DFT results

| compound | case | method | remark | result |
|---|---|---|---|---|
| p(2×2) buckled-dimer reconstruction of clean Si(100) | band of the symmetric C-H stretch of CH3 bonded to Si (3 modes per cell) at the reacting site after the step SiMe3(NMe2) → SiMe3* + NMe2*, supercell cross-section 1.2 nm² | DFT (PBEsol) | not checked against measurements; the product may have lower forms; rough, from few k-points | IR band intensity per simulation cell (sum over both field directions parallel to the surface) 28 km/mol |
| reaction cyclo[C(CH₂CH₃)(SiI)CHCHCHCH]* → cyclo[C(CH₂CH₃)(Si)CHCHCHCH]* + I* on Si-terminated NiSi₂(111) | - | rev-vdW-DF2 | not checked against measurements | surface reaction energy ΔE, each adsorbate in its own cell 0.01 eV |
| a-SiO₂ with an OH site density of 4.1 sites/nm² | inhibitor layer of benzoic acid (bound by PhCOOH + OH* → C7H5O2* + H2O), 1.45 nm² slab cell, inhibitor loading 0.7 molecules/nm² | r²SCAN+rVV10 | one patch of a glass that a learned potential made; the slab has a lower form | average O-Si distance in the surface bonds 1.66 Å; mean Bader (QTAIM) charge of a molecule's largest adsorbed fragment -0.80 e; dipole moment change per cell with respect to the uninhibited surface (positive end outward = positive) -0.09 e Å |
| hydroxylated α-Al₂O₃(0001) surface with 15.3 bridging OH groups per nm² | C atom (in C3H7Cl2Si; bonded to 2 H and 2 C) of the adsorbed product of the step O-H* + Si(nPr)Cl3 → O-Si(nPr)Cl2* + HCl, surface coverage 0.73 nm⁻² | r²SCAN on r²SCAN+rVV10 geometries | the product may have lower forms | initial-state Bader charge of C (no core hole) 0.03 e; q_Bader(C) with the core hole (hole charge included) -1.07 e; adsorbate Bader electron gain in the core-hole state (overstates charge transfer) 0.09 |
| CH₃OH* → CH₃O* + H* on Mo(111) | - | rev-vdW-DF2 | not checked against measurements | surface reaction energy ΔE, each adsorbate in its own cell -1.11 eV |
| a-InGaZnO (In:Ga:Zn = 2:1:3) | In atom (neighbours O at 2.06, 2.06, 2.12, 2.19 and 2.34 Å; nearest metal Ga at 2.93 Å; 2.27 Å from the defect) at an O vacancy (charge +1; the missing O was bonded to 2 In, 1 Ga and 1 Zn; nearest metals Ga at 1.8 Å, In at 2.3 Å, In at 2.4 Å, Zn at 2.5 Å and Ga at 3.2 Å) | r2SCAN meta-GGA | a learned potential made the glass; it may ionize in a larger cell; this form is never the stable one in HSE06 | s-channel spin population in the atom's projector augmented-wave sphere 0.012 electrons; np↑ − np↓ within the atomic PAW sphere 0.009 electrons; net spin of d character in the atom's projector augmented-wave sphere 0.005 electrons |
| bare Rh(111) | reaction AlCl3 → AlCl2* + Cl* (dissociative adsorption), 0.99 nm² cell | r²SCAN+rVV10 | r2SCAN+rVV10's magnetism here may be an artefact | transition-state interatomic distance of the Al–Cl bond broken in the reaction 2.53 Å; lower bound on the imaginary mode frequency at the first-order saddle point 86 1/cm |
| amorphous InGaZnO4 (cooled at 3 K/ps) | Ga atom (bonded to 4 O; 3.81 Å from the defect) at an O vacancy holding one H (charge -1; as H on metal; the missing O was bonded to 1 Ga and 2 Zn; nearest metals Ga at 1.8 Å, Zn at 2.0 Å, Zn at 2.7 Å, Ga at 3.0 Å and Ga at 3.3 Å) | LAK on r²SCAN geometries | such values missed their lab check; a learned potential made the glass; metals trap two of the electrons, and in HSE06 such forms are almost never as stable as charge +1; includes a lasting rearrangement of the glass | ⁷¹Ga quadrupolar coupling constant C_Q 19.5 MHz |